Computed values

optB88-vdW on rev-vdW-DF2 geometries predicts that an ordered monolayer of the thiol C11H24OS (R-SH → RS* + ½ H2, R = 11-hydroxyundecyl) on bare Ta(110) surface (remark: not checked against measurements; a small difference, which magnifies errors) has a reaction energy per added molecule (on going from 3.72 to 4.35 per nm², negative if favourable) of -3.5 eV and a reaction energy per added molecule (on going from 4.35 to 5.21 per nm², negative if favourable) of -3.7 eV. r²SCAN+rVV10 gives a threefold-coordinated Si with two C and one N neighbours and an unpaired dangling bond, near the nitrided SiO2/4H-SiC(11-20) interface (0.6 Å into the 4H-SiC from interface 1, total charge 0, reaction: Si-H + NH3 → Si-NH2 + H2) (remark: one path at one site in one model; the bonds that change differ from those named; not checked against measurements) a forward barrier of 0.87 eV and a reverse barrier of 1.55 eV. LAK with a full core hole on r²SCAN geometries gives an O atom (neighbours Ga at 1.80 Å (which has 4 O), Zn at 1.92 Å (4 O), Zn at 1.93 Å (5 O)) in gallium zinc oxide (amorphous, 2 Ga per 1 Zn) (defect-free, melt-quenched sample 2, broadened by 1 eV, energy scale aligned to the experimental peak of ZnO) (remark: not checked against measurements; a learned potential made the glass) a peak cross-section of the O K-edge absorption (1st of 2 peaks) of 0.97 Mb and a peak cross-section of the O K-edge absorption (2nd of 2 peaks) of 0.36 Mb. ωB97X-D3(BJ) predicts that the gas-phase oxidative addition IrCl(CO)2 + CH4 → IrH(CH3)Cl(CO)2 has a Hirshfeld charge on the Ir in the first reactant of 0.11 e, a C-H distance (reacting bond in the second reactant) of 1.10 Å, a C-H Mayer bond order (reacting bond in the second reactant) of 1.00 and a Hirshfeld charge on the C in the second reactant of -0.17 e. r²SCAN on HSE06 geometries gives a C-on-N substitution neighboring a Zr-on-Al substitution in wurtzite AlN (P6_3mc, no. 186) (charge +1, spin 1/2, about C3v symmetry, nucleus: Al with 4 N at 1.89 Å, 4.26 Å from the atom with the most spin, mean of 6 alike) (remark: the isotropic part lacks core polarization) an isotropic ²⁷Al hyperfine coupling a of 0.22 MHz and an axial ²⁷Al hyperfine coupling b (A∥ = a + 2b) of 0.58 MHz. G0W0@ωB97X-D3(BJ)//ωB97X-D3(BJ) gives gaseous ZrF2Cl2 (name: dichlorodifluorozirconium) (remark: not checked against measurements) a binding energy of occupied level 1 (counted from the highest, with levels of like energy grouped) of 12.4 eV, a binding energy of occupied level 2 (counted from the highest, with levels of like energy grouped) of 12.7 eV, a binding energy of occupied level 3 (counted from the highest, with levels of like energy grouped) of 13.0 eV, a binding energy of occupied level 4 (counted from the highest, with levels of like energy grouped) of 13.5 eV, a binding energy of occupied level 5 (counted from the highest, with levels of like energy grouped) of 13.8 eV and a binding energy of occupied level 6 (counted from the highest, with levels of like energy grouped) of 15.4 eV. r²SCAN ΔSCF on r²SCAN+rVV10 geometries gives an N atom (in C4H12N2Ti; bonded to 2 C and Ti) of the adsorbed product of the step Ti(NMe2)3* → Ti(NMe2)2* + NMe2* (earlier: Ti(NMe2)4 dissociates at its bond to NMe2) on clean Ir(111) surface (0.98 nm⁻² coverage) (remark: its lab check passed, but had no case like this; the product may have lower forms) a core-level N 1s binding energy (from the Fermi level, calibrated to one measured line) of 397.61 eV. HSE06 on r²SCAN geometries gives a Zn atom (bonded to 4 O; 3.90 Å from the defect) at an O vacancy with one H 3.0 Å away (charge -1; as H on metal; the missing O was bonded to 1 Ga and 2 Zn; the metals nearest to the vacant site are Ga at 1.6 Å, Zn at 1.7 Å, Zn at 2.0 Å, Zn at 3.0 Å and Zn at 3.2 Å) in amorphous mixed oxide of indium, gallium and zinc in the atomic proportions 5:1:3 (remark: such values missed their lab check; a learned potential made the glass; it may ionize in a larger cell; metals trap two of the electrons, and in HSE06 such forms are almost never as stable as charge +1) a quadrupole coupling C_Q of ⁶⁷Zn of 23.3 MHz. LC-ωPBE-D3(BJ)/SMD//B3LYP-D4 predicts that Si–Ge bond cleavage in SiH(GeH3)2-GeH3 (a cluster model of SiGe) by aqueous F⁻ in the presence of NH4⁺ (associative route in 1 M pre-associated etchant with 3 extra explicit solvent waters) (remark: this method missed its lab check; no saddle was found, so a constrained structure stands in for it) has a Gibbs energy of the second transition state relative to the separated reactants (Si-Ge breaks, 25 °C) of 108.9 kJ/mol. PBEsol on HSE06 geometries gives a Ga vacancy with added 3 H (charge 0; 3.0 Å into the amorphous InGaZnO4 from the interface; nearest its centre are H at 1.3 Å, O at 1.7 Å and Ga at 1.8 Å) in a stack of non-crystalline SiO2 layer over a non-crystalline InGaZnO4 underlayer (remark: atoms' shifts narrowly missed their lab check; one small model of the interface; includes a wider rearrangement of the stack; an unsure alignment; atoms move off their sites) an initial-state O 1s binding-energy shift caused by the defect (one atom 4.6 Å from the defect's centre) of -0.56 eV and an initial-state Zn 2p binding-energy shift caused by the defect (one atom 5.8 Å from the defect's centre) of -0.24 eV. HSE06 predicts that a Ge-on-P substitution in 3C-GaP (spin magnetic moments of 1 and 0 μB in charge states 0 and -1, respectively) has a transition level above valence band (0/-1) of 0.28 eV and a transition level below conduction band (0/-1) of 1.98 eV. Experiment gives GaP (F-43m) a defect level above the valence band of 0.265 eV (for Ge, acceptor). Experiment gives GaP (zincblende, F-43m) a defect level above the valence band of 0.265 eV (for Ge, acceptor, P site). HSE06 gives Mg on Si's site next to P on Si's site in 4H-SiC (P63mc) (in its lowest form at each charge) (remark: not checked against measurements) a relaxation volume (charge 0) of 4.7 Å³, a slope of the formation energy with tensile biaxial strain in the (001) plane (charge 0) of -124 meV/%, a slope of the formation energy with tensile strain under uniaxial stress along [100] (charge 0, minimum over orientations) of -95 meV/% and a slope of the formation energy with tensile strain under uniaxial stress along [100] (charge 0, maximum over orientations) of -19 meV/%. rev-vdW-DF2 predicts that an ordered monolayer of the phosphonic acid C8H19O3P (R-PO(OH)2 → RPO3H* + ½ H2, R = octyl) on bare Re(0001) surface (molecular coverage 5.08 nm⁻², 1 per periodic cell) (remark: this kind of calculation missed its lab check) has a monolayer thickness (from the uncoated surface's top atom to the molecules', not counting H) of 11.8 Å. transition-state theory on RPBE gives one In adatom at the A step of Ni(111), the step with a square microfacet (remark: the same calculation in r2SCAN+rVV10 missed its lab check on barriers) a rate per path of hopping along the step's foot (25 °C) of 4.9e+09 s⁻¹, a rate per path of hopping along the step's foot (100 °C) of 1.6e+10 s⁻¹ and a rate per path of hopping along the step's foot (250 °C) of 6.2e+10 s⁻¹. r²SCAN+rVV10 gives a C atom (in C2H7O3Si; bonded to 3 H and O; one of 2 alike) of the adsorbed product of the step O-Si(OMe)3* + H2O → O-Si(OH)(OMe)2* + MeOH (earlier: Si(OMe)4 binds at O-H and loses OMe as MeOH) on OH-terminated amorphous SiO2 (4.1 OH nm⁻²) (0.69 nm⁻² coverage) (remark: one small patch, and a learned potential made the glass; the surface is metastable, as it has a lower form; the product may have lower forms) a bond length C-H of 1.09 Å, a bond length C-O of 1.42 Å and a height above the adsorbate-free surface's top heavy atom of 2.7 Å. HSE06 on r²SCAN geometries gives an O atom (bonded to 2 In and 2 Zn; 2.86 Å from the defect) at an O vacancy with one H 3.6 Å away (charge -1; as H on metal; the missing O was bonded to 2 In and 1 Zn; the metals nearest to the vacant site are In at 1.6 Å, In at 2.1 Å, In at 2.2 Å, Zn at 2.6 Å and Zn at 3.1 Å) in amorphous mixed oxide of indium, gallium and zinc in the atomic proportions 3:1:1 (remark: such values missed their lab check; a learned potential made the glass; it may ionize in a larger cell; metals trap two of the electrons, and in HSE06 such forms are almost never as stable as charge +1) a quadrupole coupling C_Q of ¹⁷O of -2.52 MHz. PBEsol gives RuAl (Pm-3m, no. 221) (under uniaxial tension along [210], all other stress components relaxed) (remark: past the first instability in r2SCAN) a true tensile stress (at 17.5% tensile strain) of 28.4 GPa and a true tensile stress (at 18.1% tensile strain) of 28.4 GPa. transition-state theory on RPBE//r²SCAN+rVV10 gives the etch step *TiBr3 + *Br → TiBr4(g) (the Ti is an adatom, and takes Br from the terrace) on Ti(0001) with 3.4 Br per nm² on its terrace (1.19 nm² cell) (remark: not checked against measurements; its electronic state is in doubt; r2SCAN+rVV10's magnetism here may be an artefact; the products lie above the transition state; the saddle may be that of another motion) a log10 of the rate constant of crossing the barrier in s⁻¹ (from an intermediate, 25 °C) of 6.6, a log10 of the rate constant of crossing the barrier in s⁻¹ (from an intermediate, 250 °C) of 9.0 and a log10 of the rate constant of crossing the barrier in s⁻¹ (from an intermediate, 600 °C) of 10.3. r2SCAN predicts that an O atom (bonded to 3 Ga; 2.94 Å from the defect) at an O vacancy holding one H (charge +1; as H on metal; the missing O was bonded to 3 Ga; nearest metals Ga at 1.7 Å, Ga at 1.9 Å, Ga at 2.4 Å, Ga at 3.6 Å and Ga at 3.8 Å) in amorphous mixed oxide of indium, gallium and zinc in the atomic proportions 1:4:1 (remark: not checked against measurements; a learned potential made the glass; without the cell's charged background, about 0.2 eV higher per unit of positive charge; with the core hole its sign may differ) has an initial-state O 1s binding-energy shift (relative to its element's mean in the defect-free film) of -0.15 eV and an initial-state O 1s binding-energy shift (relative to the same atom without the defect) of 0.24 eV. PBEsol (partly with r²SCAN force constants) + T-matrix and Boltzmann transport predicts that interstitial Fe in α-GaN (q = +3, S = 5/2, without phonon–carrier scattering, n_def = 1×10²⁰ cm⁻³) (remark: the same calculation in r2SCAN missed its lab check on dopants that give free carriers; the defect's scattering is probably a little low; leaves out scattering by the defect's spin or reorientation) has a mean phonon-defect scattering rate from the force-constant change alone (1 THz) of 0.063 ns⁻¹, a mean phonon-defect scattering rate from the force-constant change alone (1.5 THz) of 0.39 ns⁻¹, a mean phonon-defect scattering rate from the force-constant change alone (2 THz) of 1.7 ns⁻¹, a mean phonon-defect scattering rate from the force-constant change alone (3 THz) of 29 ns⁻¹, a mean phonon-defect scattering rate from the force-constant change alone (4 THz) of 120 ns⁻¹ and a mean phonon-defect scattering rate from the force-constant change alone (6 THz) of 140 ns⁻¹. PBEsol on r²SCAN geometries gives a Zn-on-Al substitution in AuAl2 (Fm-3m, no. 225) (remark: not checked against measurements) a solution energy (against bulk Zn and bulk Al) of 0.47 eV. PBEsol + defect scattering theory gives interstitial B neighboring a Ta-site vacancy in TaSi2 (P6_222, no. 180) (in a hole beside the vacant site) (remark: not checked against measurements) a residual resistivity in the dilute limit (averaged over directions) of 74.6 μΩ cm per at.%. ωB97M-V on a saddle from the learned potential OrbMol-v2 gives the oxidative addition reaction MoBr4 + CH4 → MoH(CH3)Br4 in the gas phase (remark: not checked against measurements; DFT didn't confirm this saddle) a transition-state electronic energy relative to the separated reactants (triplet path) of 344.3 kJ/mol. r2SCAN gives an O atom (bonded to 2 In and 2 Zn; 2.53 Å from the defect) at an O vacancy holding one H (charge -1; as H on metal; the missing O was bonded to 1 In and 3 Zn; nearest metals In at 1.5 Å, Zn at 1.8 Å, Zn at 1.9 Å, Zn at 2.2 Å and In at 3.3 Å) in indium zinc oxide (amorphous, 1 In per 3 Zn) (remark: not checked against measurements; a learned potential made the glass; it may ionize in a larger cell; metals trap two of the electrons, and in HSE06 such forms are almost never as stable as charge +1; without the cell's charged background, about 0.2 eV higher per unit of positive charge; with the core hole its sign may differ) an initial-state O 1s binding-energy shift (relative to its element's mean in the defect-free film) of 0.11 eV and an initial-state O 1s binding-energy shift (relative to the same atom without the defect) of -0.21 eV. r²SCAN on r²SCAN+rVV10 geometries predicts that the reaction As-Se + NH3 → As-NH2 + H-Se of one molecule with one As-Se bond in non-crystalline As2Se3 (single reaction site chosen for low ETS and low E_product, 2.43 Å bond, first shell of attacked As: 3 Se, of leaving Se: 2 As, θ(As–Se–As) = 91°) (remark: not checked against measurements; a learned potential made the glass) has an energy of the molecule beside the bond before it reacts (relative to the free gas and the empty glass) of 0.00 eV. r2SCAN gives interstitial O neighboring an Al-site vacancy in Al6Re (Cmcm, no. 63) (vacancy on the 8g Al site, in a hole beside the vacant site) a relaxation volume (224-site supercell) of 6.8 Å³, a distance from the defect atom to the nearest Al atom of 1.87 Å and a distance from the O defect atom to the center of the vacant site of 3.24 Å. PBEsol ΔSCF on HSE06 geometries predicts that an O atom (bonded to 4 Zr at 2.08 to 2.40 Å; 2.6 Å from the defect's centre; 6.0 Å into the amorphous ZrO2 from the interface) at an O vacancy (charge +2; 5.7 Å into the amorphous ZrO2 from the interface) in a stack of non-crystalline ZrO2 layer over a non-crystalline Al2O3 underlayer (remark: atoms' shifts narrowly missed their lab check; one small model of the interface; includes a wider rearrangement of the stack) has a core-level O 1s binding-energy shift (relative to the mean line inside the amorphous ZrO2 without the defect) of 0.29 eV, an initial-state part of the O 1s shift (relative to the mean line inside the amorphous ZrO2 without the defect) of 0.37 eV and a final-state (screening) part of the O 1s shift (relative to the mean line inside the amorphous ZrO2 without the defect) of -0.08 eV. binary-encounter-Bethe (BEB) theory on G0W0 levels//ωB97X-D3(BJ) gives gaseous Mo(CO)3(NH3) (name: amminetricarbonylmolybdenum) (remark: not checked against measurements) a total electron-impact ionization cross section at 50 eV of 18.9 Å², a total electron-impact ionization cross section at 70 eV of 20.1 Å², a total electron-impact ionization cross section at 100 eV of 19.9 Å², a total electron-impact ionization cross section at 200 eV of 16.3 Å², a total electron-impact ionization cross section at 500 eV of 9.80 Å² and a total electron-impact ionization cross section at 1000 eV of 6.01 Å². HSE06 on r²SCAN geometries gives amorphous Ta2O5 with one added Ir atom (q = +1, EF = Eg/2 above the VBM, average of the lowest-energy sites of all cells) (remark: not checked against measurements; a learned potential made the glass) a solution energy (against a free Ir atom) of -4.38 eV. G0W0@ωB97X-D3(BJ)//ωB97X-D3(BJ) gives gaseous CH3CF2CH3 (name: 2,2-difluoropropane) (remark: not checked against measurements) a binding energy of occupied level 9 (counted from the highest, with levels of like energy grouped) of 20.9 eV, a binding energy of occupied level 10 (counted from the highest, with levels of like energy grouped) of 23.7 eV, a binding energy of occupied level 11 (counted from the highest, with levels of like energy grouped) of 25.8 eV, a binding energy of occupied level 12 (counted from the highest, with levels of like energy grouped) of 37.1 eV and a binding energy of occupied level 13 (counted from the highest, with levels of like energy grouped) of 38.7 eV. r2SCAN predicts that an In atom (bonded to 6 O; to 5 O without the defect; 3.33 Å from the defect) at an O vacancy with one H 3.1 Å away (charge -1; as H on metal; the missing O was bonded to 1 Ga and 2 Zn; the metals nearest to the vacant site are Zn at 1.6 Å, Ga at 1.6 Å, Zn at 2.2 Å, Zn at 2.6 Å and In at 3.3 Å) in amorphous mixed oxide of indium, gallium and zinc in the atomic proportions 2:1:1 (remark: not checked against measurements; a learned potential made the glass; the structure isn't a minimum in HSE06; it may ionize in a larger cell; metals trap two of the electrons, and in HSE06 such forms are almost never as stable as charge +1; without the cell's charged background, about 0.2 eV higher per unit of positive charge; with the core hole its sign may differ) has an initial-state In 1s binding-energy shift (relative to its element's mean in the defect-free film) of -0.54 eV and an initial-state In 1s binding-energy shift (relative to the same atom without the defect) of -0.49 eV. rev-vdW-DF2 on rescaled r²SCAN+rVV10 geometries gives (0001) cleavage of MoTe2 (P6_3/mmc, no. 194) (polytype: 2H, plane spacing at the cut: 3.52 Å, termination: Te on each face) (remark: not checked against measurements) a relaxed work of separation (both faces together, in the 1×1 cell) of 0.336 J/m², a rigid work of separation (both faces together, unrelaxed) of 0.336 J/m² and a peak traction (in rigid separation, estimated at r2SCAN+rVV10's peak opening) of 1.42 GPa.